r2SCAN meta-GGA predicts that Sn4Au3PtCa2 (P-4m2, No. 115) has a density of states at the Fermi energy including spin-orbit interaction of 0.42 per eV per atom.

r2SCAN+rVV10 gives Ag4Sb3Te8 (C2/m) a density of states at the Fermi energy including spin-orbit interaction of 0.43 per eV per atom.

r2SCAN meta-GGA predicts that Ga3Cu4PtY2 (P-4m2, No. 115) has a density of states at the Fermi energy including spin-orbit interaction of 0.50 per eV per atom.

r2SCAN+rVV10 predicts that Bi4GaBa2Li3 (P-4m2, No. 115) has a density of states at the Fermi energy including spin-orbit interaction of 0.22 per eV per atom.